DFT results

crystal & symmetry & system & theory & formation energy from the elements [eV atom⁻¹] & lab value \\
\hline
Cu64Be & Fm-3m & no spin & r2SCAN meta-GGA & 0.03 & - \\
ordered Ta2Se0.5S0.5 & P4/nmm, No. 129 & - & rev-vdW-DF2 & -0.54 & - \\
In3AsSe3 & Pmm2, No. 25 & - & r2SCAN meta-GGA & -0.59 & - \\
Cd24Be5GeSe30 & C2 & - & HSEsol & -0.71 & - \\
titanium phosphide TiP & Fm-3m, No. 225 & treated as non-magnetic & r2SCAN meta-GGA & -1.22 & TiP (hexagonal, P63/mmc): formation enthalpy = -283 kJ/mol (298 K) \\
CrB-type TaB & - & - & r2SCAN+rVV10 & -0.90 & - \\
fcc ScH2 & - & treated as non-magnetic & r2SCAN meta-GGA & -0.75 & ScH2 (Fm-3m): formation enthalpy = -200 kJ/mol \\
tantalum boride Ta5B6 & Cmmm, No. 65 & - & DFT (PBEsol) & -0.85 & - \\
copper magnesium oxide CuMg3O4 & I4/mcm, No. 140 & - & r2SCAN meta-GGA & -2.42 & - \\
ordered In0.2Al0.8Sb & I-4, No. 82 & - & r2SCAN meta-GGA & -0.27 & - \\
CdCN2 & R-3m & - & HSE06 hybrid DFT & 0.09 & - \\
intermetallic Sr2PdIn6 & P-3m1, No. 164 & - & r2SCAN meta-GGA & -0.50 & - \\